Computed values

CeCs₂I₃Br₃ (space group #1) by MS2 (remark: doubtful: it includes the strain energy of another functional's geometry) => formation energy -1.72 eV per atom
AgCdGaTe3 (space group Cm) by r2SCAN => formation energy -0.39 eV per atom
Zr₂SeTe₃ (space group #6) by HSE06+D3(BJ) (remark: doubtful: it includes the strain energy of another functional's geometry) => formation energy -1.14 eV per atom
RbSnCl2I (space group P21/m) by r2SCAN => formation energy -1.47 eV per atom
Sn₈Pb₂SeSTe₈ (space group #65) by PBEsol (remark: doubtful) => formation energy -0.35 eV per atom
titanium(III) oxide (space group #60) by WC (remark: doubtful: it includes the strain energy of another functional's geometry) => formation energy -3.03 eV per atom [experiment: Ti2O3 (R-3c): formation enthalpy = -1570 kJ/mol, or -3.25 eV/atom (298 K)]
rhombohedral Ni3Se2 (space group R32) by HSE06 (remark: doubtful: it includes the strain energy of another functional's geometry) => formation energy -0.30 eV per atom [experiment: formation enthalpy = -179.5 kJ/mol (298.15 K, direct reaction calorimetry)]
Pt₃TeS₅ (space group #8) by r2SCAN+D3(BJ) => formation energy -0.47 eV per atom
Ti2Cr2AlC3 (space group P63/mmc) by OFR2 (remark: doubtful: it includes the strain energy of another functional's geometry) => formation energy -0.62 eV per atom
Ga₂Cu₄AuAgTe₈ (space group #44) by HSE06 => formation energy -0.21 eV per atom
Ba3Au8Sn3 (space group C2/m) by rMS-RPBEl (remark: doubtful: it includes the strain energy of another functional's geometry) => formation energy -0.59 eV per atom
In₅CP₄ (space group #87) by vdW-DF-cx (remark: doubtful: it includes the strain energy of another functional's geometry) => formation energy 0.32 eV per atom
SnZnY₂ (space group #11) by r2SCAN+D3(BJ)-ATM => formation energy -0.67 eV per atom
Pt₃S₂Se₂Te₂ (space group #8) by SG4 (remark: doubtful: it includes the strain energy of another functional's geometry) => formation energy -0.37 eV per atom
Al₅GaP₄As₂ (space group #156) by r2SCAN => formation energy -0.67 eV per atom
TaTi₂Ge₆ (space group #21) by r2SCAN => formation energy -0.34 eV per atom
Nb₅Ta (space group #216) by PBEsol => formation energy 0.15 eV per atom
SrScAs (space group P4/nmm) by r2SCAN => formation energy -1.06 eV per atom
HfZrSe10 (space group Amm2) by HSE06+D3(BJ) => formation energy -0.77 eV per atom
NaBGeO₄ (space group #82) by vdW-DF-cx (remark: doubtful: it includes the strain energy of another functional's geometry) => formation energy -2.09 eV per atom
RaIrPtO6 (space group P312) by r2SCAN => formation energy -1.28 eV per atom
tetragonal bismuth oxychloride (space group #129) by LDA (remark: doubtful: it includes the strain energy of another functional's geometry) => formation energy -1.53 eV per atom [experiment: formation enthalpy = -365.3 kJ/mol (E0_1 type, 298 K)]
BiSc₃Te₂ (space group #71) by PBEsol => formation energy -1.03 eV per atom
Zr₃HfCl₈ (space group #8) by optB88-vdW (remark: doubtful: it includes the strain energy of another functional's geometry) => formation energy -1.90 eV per atom
CdCaOS (space group #25) by HSE06 => formation energy -1.70 eV per atom
Al₄PAs₂Sb (space group #121) by PBEsol => formation energy -0.37 eV per atom
Ag7Cu3 (space group P4/mmm) by LDA (remark: doubtful: it includes the strain energy of another functional's geometry) => formation energy 0.06 eV per atom
Zn₃Hg₃S₄Te₂ (space group #8) by r2SCAN => formation energy -0.44 eV per atom
β-iron disilicide by r2SCAN (remark: doubtful: it includes the strain energy of another functional's geometry) => formation energy -0.29 eV per atom [experiment: formation enthalpy = -81.2 kJ/mol (β)]
IrV₈ (space group #139) by PET-OMat-S (machine-learned potential) => formation energy -0.23 eV per atom
Sn₅As₄P (space group #139) by r2SCAN+SOC (remark: doubtful: it includes the strain energy of another functional's geometry) => formation energy -0.02 eV per atom
Mn3Fe3Co5Si5 (space group R3m) by MACE-MPA-0 (machine-learned potential) => formation energy -0.44 eV per atom